{"formula": "α-quartz GeO2", "sg": "P3121", "case": "interstitial H, charge 0, spin 1/2, about C1 symmetry", "xc": "HSE06", "remark": "this charge is never the stable one", "net spin on all the Ge atoms [electrons]": 0.51, "net spin on all the H atoms [electrons]": 0.02, "net spin on all the O atoms [electrons]": 0.47}
{"formula": "zincblende Si0.5Ge0.5", "case": "hydrogen-phosphorus pair (H_i–P_Si), chemically ordered alloy, defect charge +1, spin state S = 1/2, approximate point group C3v", "xc": "PBEsol on HSE06 geometries", "remark": "this charge is never the stable one", "net spin on all the Ge atoms [electrons]": 0.46, "net spin on all the H atoms [electrons]": 0.11, "net spin on all the P atoms [electrons]": 0.15, "net spin on all the Si atoms [electrons]": 0.28}
{"formula": "alpha-quartz SiO2", "case": "germanium-germanium pair (Ge_Si–Ge_Si), defect charge -1, electron spin 1/2, point symmetry ~C1", "xc": "DD-PBE0 on HSE06 geometries", "remark": "this charge is never the stable one", "net spin on all the Ge atoms [electrons]": 0.44, "net spin on all the O atoms [electrons]": 0.54, "net spin on all the Si atoms [electrons]": 0.01}